DFT results

Crystal & Symmetry & System & Functional & Remark & Result \\
\hline
RuNiSi$_{2}$ & P4mm, #99 & - & PET-OMat-S (machine-learned potential) & without LO-TO splitting & ω$_{max}$(Γ) 386 cm^-1 \\
LaLuCu$_{2}$O$_{2}$Se$_{2}$ & P4mm, #99 & ε$_{biax}$ = -2% in the (100) plane & r²SCANh & - & calculated E$_{gap}$ 2.15 eV \\
SrInAlTe$_{2}$Se$_{2}$ & Pnc2, #30 & - & PET-MAD-S 1.6 (machine-learned potential) & - & G$_{VRH}$ 14.98 GPa; E$_{VRH}$ 37.75 GPa; highest zone-center phonon frequency of the computed cell 363.2 cm^-1; E$_{mix}$ (ref. SrInAlTe$_{4}$ and SrInAlSe$_{4}$, both P4/nbm) 21.50 meV/atom; Hill-averaged Poisson ratio 0.260; longitudinal sound velocity v$_{l}$ (polycrystalline) 3.127 km s⁻¹ \\
Pt$_{3}$Cu$_{2}$ & R-3m, #166 & 12 GPa & r2SCAN & - & change in cell volume -4.579 % \\